With r²SCAN molecular dynamics, we obtain for one impact of a neutral 50 eV Ar atom on Si(100)-2×1 fully covered by Cl-Si-Si-Cl dimers (incident along the normal, aimed at a point 0.1 Å from the highest atom, which is Cl, on a line that passes 0.10 Å from Cl 1.9 Å above the top and 0.67 Å from Si at the top, slab at 0 K, depths below the host's highest atom, negative above it) (remark: one trajectory, not a mean) a projectile's kinetic energy 54.7 fs into the simulation of 0.57 eV, a projectile's kinetic energy 92.1 fs into the simulation of 0.50 eV, a projectile's kinetic energy 133.7 fs into the simulation of 0.45 eV, a projectile's kinetic energy 173.9 fs into the simulation of 0.48 eV and a projectile's kinetic energy 215.9 fs into the simulation of 0.49 eV.

With r²SCAN+rVV10, we obtain for the reaction [C2H6N]* + HfCp2Me2 → Me* + [C2H6N]Hf(C5H5)2Me (HfCp2Me2 = bis(cyclopentadienyl)dimethylhafnium) at a full inhibitor layer of bis(dimethylamino)dimethylsilane (bound by SiMe2(NMe2)2 → SiC4H12N* + C2H6N*; 1.3 per nm²) on clean tungsten (110) surface (1.48 nm² cell) a Bader charge on the reacting W atom in the transition state of 0.24 e, a Bader charge on the reacting N atom in the transition state of -1.15 e, a Bader charge on the reacting Hf atom in the transition state of 2.12 e and a Bader charge on the reacting C atom in the transition state of -0.48 e.

With PBEsol on HSE06 geometries, we obtain for Cu on Zn's site next to F on O's site in wurtzite ZnO (space group P63mc) (charge +1, spin 1/2, about Cs symmetry, nucleus: Cu with 3 O at 1.87 to 1.90 Å, part of the defect and with the most spin) (remark: transition-metal guests' couplings missed their lab check; much of the isotropic part may be the PAW potential's error; the orbital term is left out, and may be large) an isotropic hyperfine coupling constant a_iso for ⁶³Cu of -145 MHz.

With a collision-limit estimate on PBE0-D3(BJ), we obtain for the gas-phase reaction [Al(NHMe)3]2 → 2 Al(NHMe)3 (remark: not checked against measurements) a log10 of an upper bound on the high-pressure rate constant in s⁻¹ at 200 °C of -4.8, a log10 of an upper bound on the high-pressure rate constant in s⁻¹ at 300 °C of -0.5 and a log10 of an upper bound on the high-pressure rate constant in s⁻¹ at 400 °C of 2.6.

With GGA-PBEsol, we obtain for O at the coincidence interface of Mo(110) with Ta-terminated WC-type TaN(0001) (one solute atom per 1.05 nm², matched at 15:14 surface cells, rotated by 0.4°, TaN strained by 1.4% and -0.7%) (remark: the same calculation in r2SCAN missed its lab check; an idealized interface, with no sites tried inside the TaN) a Rice-Wang change in work of separation per solute atom, solute on the TaN fracture surface (negative if embrittling) of -2.93 eV.

With RPBE at r²SCAN's lattice, we obtain for B on Si's site next to S on O's site in α-quartz SiO2 (space group P3221) (charge -1, C1 symmetry) an average B–O bond length over 3 bonds to the defect B of 1.456 Å.

Calculations on solid Ru(C5H4Me)(CO)2I (molecular crystal, space group P-1, 2 formula units per primitive cell) with rev-vdW-DF2 yield a density of 2.484 g/cm³ and a lowest zone-centre optical phonon wavenumber of 25 cm-1.

With ωB97M-V//r²SCAN+rVV10, we obtain for the reaction Ni* + 2 Cl* + 2 CF3COOH(g) → Ni vacancy + Ni(CF3COO)2(g) + 2 HCl(g) at a top Ni atom (originally bonded to 5 Cl) on NiCl2(10-14) facet (1.44 nm² cell) (remark: r2SCAN+rVV10 missed its lab check on which materials etch; another spin state is close in energy) an overall ΔE per removed atom of 3.79 eV.